Relaxed structures from a DFT study of S on C's site at the perfect screw dislocation in SiC (F-43m)

They can include metastable forms and reference structures, such as a clean host or a free molecule. Learned potentials proposed many of the starting structures, and made any amorphous part.

The defect in the dipole's cell (C287SSi288, charge +2), relaxed in r2SCAN:
576
Lattice="16.3671 -15.1168 1.5399 15.8743 15.1168 -1.5401 0 0 12.3218" pbc="T T T"
Si 23.151 7.878 -0.744
C 10.639 7.191 -0.579
C 21.356 7.285 -0.584
Si 10.642 5.302 -0.522
Si 12.422 7.828 -0.471
C 12.418 9.717 -0.45
Si 19.551 10.43 -0.46
C 14.235 4.706 -0.379
C 19.577 4.763 -0.423
Si 16.006 5.359 -0.37
C 16 7.244 -0.409
Si 17.776 7.895 -0.436
C 17.771 9.781 -0.4
Si 14.196 10.364 -0.374
Si 14.259 2.82 -0.265
C 14.175 12.252 -0.269
C 17.823 2.224 -0.221
Si 15.943 12.91 -0.232
Si 17.849 0.338 -0.026
Si 31.349 0.307 0.003
Si 26.241 0.359 -0.026
C 15.883 14.796 -0.04
C 10.925 -0.395 0.052
Si 4.428 0.368 0.065
Si 22.881 0.576 0.241
C 19.762 -2.817 0.322
Si 10.877 -2.282 0.299
C 4.376 2.248 0.297
Si 27.724 2.819 0.328
Si 21.525 -2.173 0.395
C 25.931 2.16 0.433
C 9.129 -2.991 0.525
Si 6.149 2.864 0.504
Si 9.095 -4.816 0.602
C 6.144 4.752 0.583
C 23.401 -5.351 0.667
Si 24.061 5.367 0.704
C 24.065 7.242 0.743
C 7.284 -5.36 0.843
Si 7.938 5.331 0.816
C 7.943 7.223 0.769
Si 25.199 -4.783 0.911
C 22.25 4.827 0.948
Si 9.741 7.811 0.923
C 25.18 -2.857 0.976
Si 20.457 7.92 0.994
C 20.459 9.805 1.036
Si 5.425 -2.135 1.142
C 8.274 -0.464 1.122
C 9.806 2.142 1.076
Si 22.235 2.996 1.063
C 11.552 4.68 1.064
Si 13.329 5.324 1.133
Si 18.676 5.393 1.123
C 13.322 7.212 1.088
C 18.677 7.275 1.09
Si 15.099 7.86 1.129
Si 11.527 10.332 1.08
C 3.653 -2.797 1.198
Si 26.977 -2.264 1.195
C 20.492 2.257 1.248
Si 11.575 2.792 1.18
C 16.906 4.738 1.182
C 15.092 9.747 1.159
Si 16.867 10.399 1.165
C 15.163 2.193 1.316
Si 16.922 2.853 1.297
C 16.842 12.284 1.274
C 26.925 -0.375 1.49
Si 1.759 0.339 1.542
Si 9.949 0.264 1.465
Si 15.22 0.307 1.524
Si 20.441 0.361 1.512
C 13.473 -0.353 1.565
C 5.322 -0.256 1.573
C 18.728 -0.297 1.567
Si 28.716 0.286 1.554
C 15.412 -12.924 1.743
Si 17.182 -12.267 1.768
C 17.078 -2.837 1.776
Si 13.517 -2.238 1.753
Si 18.835 -2.185 1.798
C 28.619 2.167 1.809
Si 3.479 2.873 1.839
C 17.156 -10.381 1.877
Si 13.587 -9.784 1.915
Si 18.932 -9.737 1.94
Si 15.348 -7.257 1.92
C 15.334 -5.371 1.886
Si 17.106 -4.725 1.886
C 11.755 -2.889 1.855
C 11.801 -10.424 1.982
C 13.569 -7.902 1.955
C 18.926 -7.848 1.968
C 20.705 -5.319 2.019
Si 11.765 -4.772 1.96
Si 8.183 -2.248 2.011
Si 9.986 -7.279 2.123
Si 20.708 -7.215 2.066
C 9.986 -5.405 2.123
Si 22.494 -4.705 2.147
C 22.502 -2.784 2.053
Si 7.001 0.443 2.105
C 7.055 2.306 2.097
Si 24.985 2.842 2.131
C 24.982 4.715 2.169
Si 23.154 7.893 2.339
Si 6.377 -4.69 2.446
C 8.859 4.692 2.428
C 26.114 -5.426 2.457
C 6.387 -2.792 2.539
Si 8.86 2.8 2.496
Si 21.347 5.43 2.526
C 10.642 7.192 2.505
C 21.357 7.299 2.505
Si 24.302 -2.262 2.552
Si 23.068 0.507 2.585
C 23.175 2.37 2.557
Si 10.646 5.305 2.56
Si 12.423 7.828 2.61
Si 17.774 7.894 2.645
C 12.42 9.716 2.632
Si 19.548 10.426 2.622
C 27.885 -2.895 2.718
C 14.229 4.703 2.702
C 19.577 4.773 2.659
Si 16.002 5.357 2.71
C 15.997 7.243 2.671
C 17.768 9.779 2.681
Si 14.197 10.364 2.707
Si 2.734 -2.174 2.802
Si 29.656 -2.242 2.83
C 12.48 2.158 2.786
Si 14.25 2.815 2.817
Si 19.581 2.895 2.778
C 14.177 12.251 2.813
C 17.828 2.229 2.862
Si 15.944 12.911 2.851
C 29.623 -0.354 3.032
C 2.637 -0.292 3.049
C 15.889 14.796 3.047
C 10.732 -0.377 3.138
C 16.125 -0.322 3.098
C 21.418 -0.248 3.085
Si 12.532 0.278 3.052
Si 17.86 0.345 3.07
Si 26.097 0.283 3.129
Si 31.372 0.308 3.076
Si 4.371 0.359 3.136
C 18.079 -12.891 3.286
Si 14.521 -12.294 3.321
C 14.42 -2.866 3.31
Si 16.178 -2.209 3.282
C 14.483 -10.409 3.431
Si 16.261 -9.76 3.427
Si 14.439 -4.751 3.418
C 19.768 -2.8 3.399
Si 10.835 -2.252 3.38
C 24.41 -0.457 3.421
C 4.374 2.249 3.377
Si 27.718 2.806 3.415
C 19.829 -10.359 3.488
C 16.247 -7.873 3.461
Si 12.674 -7.28 3.514
Si 18.025 -7.229 3.492
C 12.667 -5.399 3.486
C 18.015 -5.338 3.452
Si 19.793 -4.698 3.515
Si 21.536 -2.147 3.463
C 25.941 2.152 3.521
Si 10.903 -9.792 3.571
Si 21.609 -9.732 3.628
C 10.892 -7.918 3.618
C 21.608 -7.848 3.637
C 9.047 -2.819 3.601
Si 6.138 2.92 3.594
C 23.406 -5.365 3.742
Si 9.066 -4.738 3.68
C 6.139 4.78 3.67
Si 23.4 -7.257 3.794
Si 24.057 5.363 3.783
C 7.944 7.225 3.85
C 24.062 7.24 3.821
C 7.28 -5.339 3.925
Si 7.941 5.337 3.897
Si 25.221 -4.833 3.968
C 25.256 -2.996 4.021
C 22.253 4.792 4.031
Si 9.742 7.81 4.012
Si 22.251 2.932 4.109
C 11.546 4.67 4.148
Si 20.452 7.92 4.079
C 20.451 9.799 4.122
Si 5.426 -2.156 4.222
C 9.786 2.114 4.179
Si 13.326 5.32 4.215
Si 18.671 5.394 4.205
C 13.32 7.209 4.171
C 18.673 7.275 4.172
Si 15.099 7.859 4.21
C 15.092 9.746 4.241
Si 11.526 10.326 4.165
Si 16.868 10.4 4.246
C 3.651 -2.807 4.278
Si 27.013 -2.288 4.27
C 20.493 2.272 4.325
Si 11.564 2.777 4.269
C 16.903 4.739 4.262
C 15.161 2.194 4.393
Si 16.918 2.856 4.375
C 16.844 12.286 4.356
C 27.06 -0.395 4.526
C 13.471 -0.355 4.614
C 5.263 -0.291 4.631
Si 1.766 0.34 4.634
Si 15.214 0.307 4.587
Si 28.763 0.277 4.618
Si 6.983 0.416 4.622
Si 20.519 0.4 4.56
C 18.786 -0.285 4.652
Si 9.901 0.239 4.724
C 15.42 -12.923 4.823
Si 17.187 -12.267 4.849
Si 13.513 -2.24 4.822
C 11.751 -2.895 4.913
C 17.088 -2.83 4.859
Si 18.852 -2.177 4.879
C 28.63 2.16 4.887
Si 3.479 2.873 4.923
C 17.158 -10.381 4.958
Si 13.587 -9.784 4.999
Si 18.933 -9.738 5.021
C 13.571 -7.901 5.038
C 18.924 -7.851 5.048
Si 15.35 -7.255 5.003
C 15.338 -5.368 4.968
Si 11.763 -4.775 5.029
Si 17.111 -4.72 4.967
C 11.804 -10.429 5.066
Si 20.706 -7.223 5.143
C 20.7 -5.331 5.095
C 22.489 -2.825 5.108
C 24.407 -0.488 5.098
Si 9.984 -7.281 5.186
C 9.983 -5.406 5.172
Si 22.486 -4.726 5.214
C 7.044 2.238 5.155
Si 24.985 2.814 5.173
C 24.97 4.696 5.246
Si 8.175 -2.3 5.269
Si 24.306 -2.332 5.438
Si 23.149 7.88 5.42
C 26.115 -5.432 5.547
Si 6.366 -4.703 5.536
C 8.85 4.687 5.508
C 6.368 -2.819 5.643
C 8.265 -0.471 5.61
C 23.169 2.257 5.599
Si 8.839 2.793 5.574
Si 10.642 5.299 5.642
Si 21.345 5.417 5.594
C 10.641 7.185 5.588
C 21.354 7.286 5.583
C 19.572 4.77 5.739
Si 12.422 7.825 5.694
Si 17.774 7.897 5.728
C 12.42 9.712 5.716
Si 19.55 10.431 5.704
C 27.891 -2.906 5.809
C 14.233 4.707 5.784
Si 16.004 5.36 5.792
C 15.998 7.245 5.754
C 17.769 9.782 5.764
Si 14.196 10.362 5.79
Si 2.738 -2.168 5.884
Si 29.657 -2.245 5.916
Si 23.086 0.453 5.897
C 12.498 2.162 5.868
C 17.821 2.228 5.938
Si 14.257 2.822 5.897
Si 19.572 2.894 5.851
C 14.177 12.248 5.897
Si 15.943 12.909 5.933
Si 26.06 0.238 6.02
C 29.631 -0.358 6.119
C 2.667 -0.286 6.138
Si 12.614 0.277 6.13
Si 17.859 0.344 6.139
C 15.889 14.794 6.127
C 10.923 -0.394 6.214
C 16.113 -0.32 6.171
C 21.44 -0.281 6.206
Si 31.37 0.306 6.163
Si 4.429 0.369 6.227
C 18.08 -12.891 6.369
Si 14.523 -12.295 6.402
C 14.411 -2.862 6.389
Si 16.174 -2.208 6.36
C 14.485 -10.41 6.512
Si 16.261 -9.761 6.508
C 16.247 -7.875 6.542
C 18.016 -5.341 6.532
Si 14.434 -4.749 6.498
C 19.777 -2.807 6.478
Si 10.877 -2.281 6.461
Si 21.554 -2.189 6.545
C 4.377 2.248 6.458
Si 27.7 2.781 6.483
C 19.829 -10.358 6.57
Si 10.893 -9.798 6.649
Si 12.668 -7.279 6.595
Si 18.025 -7.232 6.572
C 12.658 -5.395 6.566
Si 19.793 -4.706 6.592
C 25.908 2.11 6.573
Si 21.608 -9.727 6.718
C 10.881 -7.912 6.697
C 21.607 -7.844 6.721
C 9.128 -2.991 6.687
Si 6.15 2.865 6.665
C 6.144 4.752 6.744
C 23.401 -5.36 6.819
Si 9.094 -4.816 6.764
Si 23.401 -7.254 6.874
Si 24.058 5.351 6.859
C 7.942 7.225 6.93
C 24.061 7.231 6.902
C 7.283 -5.359 7.005
Si 25.2 -4.787 7.027
Si 7.938 5.332 6.976
C 25.202 -2.897 7.054
C 22.254 4.777 7.092
Si 9.737 7.819 7.082
C 9.805 2.142 7.238
Si 22.227 2.925 7.176
C 11.551 4.682 7.229
Si 20.457 7.917 7.157
C 20.458 9.802 7.2
Si 11.52 10.336 7.239
Si 26.983 -2.271 7.331
Si 5.424 -2.135 7.306
C 8.272 -0.463 7.284
Si 11.574 2.793 7.343
C 16.904 4.738 7.343
Si 13.328 5.325 7.297
Si 18.673 5.393 7.285
C 13.321 7.212 7.254
C 18.676 7.275 7.253
Si 15.098 7.86 7.292
C 15.09 9.746 7.324
Si 16.866 10.398 7.329
C 3.651 -2.797 7.362
C 20.478 2.255 7.395
C 16.839 12.283 7.44
C 15.161 2.193 7.476
Si 16.919 2.854 7.456
C 26.955 -0.389 7.552
Si 9.947 0.264 7.627
Si 20.474 0.381 7.649
C 13.471 -0.353 7.725
C 5.321 -0.256 7.737
C 18.76 -0.295 7.719
Si 1.761 0.339 7.707
Si 15.218 0.307 7.683
Si 28.711 0.273 7.668
C 15.419 -12.924 7.906
Si 17.185 -12.267 7.93
C 17.086 -2.835 7.936
Si 13.516 -2.239 7.913
C 17.156 -10.381 8.039
C 15.335 -5.373 8.046
Si 17.109 -4.725 8.046
C 11.754 -2.891 8.016
Si 18.848 -2.184 7.955
C 28.61 2.154 7.964
Si 3.479 2.873 8.001
C 11.792 -10.446 8.141
Si 13.579 -9.794 8.076
Si 18.932 -9.739 8.101
C 13.566 -7.908 8.116
C 18.923 -7.851 8.129
Si 15.346 -7.26 8.081
Si 11.763 -4.774 8.121
Si 20.704 -7.221 8.225
C 20.699 -5.33 8.177
C 22.486 -2.822 8.192
Si 8.182 -2.249 8.172
Si 24.977 2.802 8.249
Si 9.983 -7.285 8.283
C 9.984 -5.41 8.284
Si 22.486 -4.726 8.296
Si 7.001 0.444 8.268
C 7.055 2.308 8.258
C 24.968 4.686 8.324
Si 24.284 -2.287 8.531
Si 23.153 7.882 8.497
C 26.105 -5.413 8.607
Si 6.376 -4.692 8.608
C 24.416 -0.463 8.645
C 8.858 4.696 8.59
C 6.386 -2.793 8.701
C 23.147 2.297 8.672
Si 8.86 2.801 8.657
Si 10.644 5.311 8.723
Si 21.352 5.401 8.675
C 10.636 7.204 8.668
C 21.36 7.278 8.66
Si 23.001 0.493 8.817
C 19.577 4.763 8.818
C 15.997 7.241 8.834
Si 12.42 7.833 8.773
Si 17.774 7.893 8.807
C 12.412 9.723 8.796
C 17.768 9.777 8.843
Si 19.548 10.424 8.783
C 27.871 -2.891 8.88
C 12.48 2.158 8.947
Si 19.575 2.886 8.935
C 14.23 4.702 8.864
Si 16.002 5.356 8.873
Si 14.191 10.366 8.87
Si 2.732 -2.174 8.966
Si 29.645 -2.243 8.99
C 17.823 2.224 9.018
Si 14.25 2.814 8.978
C 14.166 12.255 8.977
Si 15.936 12.91 9.014
Si 26.059 0.269 9.131
C 29.604 -0.356 9.18
C 2.635 -0.293 9.215
C 16.123 -0.325 9.249
Si 12.531 0.276 9.212
Si 17.86 0.339 9.221
Si 31.359 0.306 9.235
C 15.873 14.796 9.211
C 10.731 -0.378 9.298
C 21.411 -0.272 9.251
Si 4.37 0.359 9.3
C 18.08 -12.892 9.449
Si 16.178 -2.212 9.44
Si 14.511 -12.301 9.479
C 14.419 -2.869 9.469
Si 10.834 -2.254 9.54
C 4.374 2.249 9.539
C 14.478 -10.415 9.591
C 19.829 -10.36 9.649
Si 16.257 -9.764 9.588
C 16.244 -7.877 9.622
C 12.664 -5.404 9.646
C 18.013 -5.342 9.613
Si 14.437 -4.755 9.578
C 19.773 -2.808 9.562
Si 21.544 -2.172 9.614
Si 27.694 2.789 9.566
Si 10.892 -9.81 9.727
Si 12.669 -7.287 9.674
Si 18.022 -7.233 9.652
Si 19.789 -4.707 9.673
C 25.905 2.124 9.663
Si 21.608 -9.733 9.789
C 10.886 -7.931 9.777
C 21.606 -7.849 9.799
Si 9.064 -4.743 9.841
C 9.046 -2.822 9.762
Si 6.138 2.92 9.756
C 6.139 4.782 9.832
C 23.398 -5.364 9.902
Si 24.055 5.345 9.94
Si 23.398 -7.258 9.954
C 7.942 7.232 10.012
C 24.06 7.227 9.98
C 7.279 -5.346 10.085
Si 25.206 -4.81 10.106
C 25.212 -2.936 10.143
Si 7.941 5.34 10.059
C 22.256 4.763 10.184
Si 9.734 7.829 10.173
Si 20.454 7.913 10.234
C 9.786 2.115 10.34
Si 22.229 2.897 10.295
C 11.546 4.672 10.307
C 13.32 7.21 10.33
C 18.675 7.27 10.331
C 20.452 9.793 10.279
Si 11.518 10.34 10.327
C 3.651 -2.808 10.439
Si 26.988 -2.274 10.423
Si 5.426 -2.157 10.383
Si 11.565 2.778 10.429
C 16.906 4.736 10.423
Si 13.326 5.321 10.376
Si 18.675 5.388 10.365
Si 15.099 7.859 10.371
C 15.091 9.747 10.401
Si 16.868 10.4 10.406
C 20.477 2.246 10.482
Si 16.921 2.851 10.536
C 16.843 12.286 10.515
C 15.162 2.191 10.554
C 26.982 -0.377 10.657
Si 15.215 0.304 10.743
Si 20.49 0.369 10.736
C 13.47 -0.357 10.772
C 5.263 -0.292 10.793
C 18.758 -0.294 10.795
Si 1.757 0.339 10.797
Si 28.732 0.276 10.75
Si 6.983 0.416 10.783
Si 9.902 0.239 10.884
C 15.413 -12.926 10.983
Si 17.182 -12.269 11.009
C 17.083 -2.836 11.019
Si 13.512 -2.242 10.981
Si 18.843 -2.181 11.038
C 28.614 2.159 11.044
C 17.155 -10.384 11.118
C 15.334 -5.373 11.129
Si 17.107 -4.725 11.129
C 11.75 -2.898 11.073
Si 3.478 2.873 11.084
C 11.792 -10.442 11.225
Si 13.578 -9.793 11.157
Si 18.931 -9.741 11.181
C 13.565 -7.907 11.199
C 18.921 -7.854 11.209
Si 15.345 -7.26 11.163
Si 11.761 -4.779 11.188
Si 9.981 -7.288 11.345
Si 20.702 -7.229 11.305
C 9.981 -5.411 11.332
C 20.691 -5.338 11.259
C 22.47 -2.836 11.287
C 7.045 2.239 11.316
Si 22.472 -4.747 11.381
Si 8.176 -2.301 11.429
Si 24.96 2.807 11.353
C 24.966 4.692 11.411
S 24.376 -0.371 11.509
Si 24.279 -2.499 11.648
C 26.096 -5.392 11.711
Si 6.367 -4.706 11.695
Si 8.84 2.793 11.735
C 8.85 4.688 11.668
C 6.369 -2.821 11.802
C 8.266 -0.472 11.77
C 23.133 2.288 11.82
Si 21.347 5.416 11.752
C 27.865 -2.887 11.973
Si 2.738 -2.169 12.043
C 12.5 2.161 12.028
Si 19.578 2.884 12.017
Si 29.641 -2.24 12.078
C 29.584 -0.352 12.283
C 2.665 -0.286 12.297
C 16.105 -0.323 12.329
C 21.313 -0.305 12.329
Si 12.617 0.276 12.29
C 18.077 -12.892 12.53
C 14.408 -2.864 12.549
Si 16.169 -2.21 12.52
Si 14.516 -12.297 12.558
C 14.481 -10.413 12.671
C 19.829 -10.358 12.731
Si 16.259 -9.763 12.667
C 16.245 -7.877 12.702
Si 18.023 -7.234 12.733
C 12.656 -5.396 12.727
C 18.011 -5.345 12.694
Si 14.432 -4.751 12.659
Si 10.89 -9.799 12.808
Si 12.666 -7.28 12.755
Si 19.786 -4.709 12.759
Si 21.608 -9.726 12.88
C 10.879 -7.914 12.858
C 21.607 -7.841 12.884
Si 23.401 -7.252 13.04
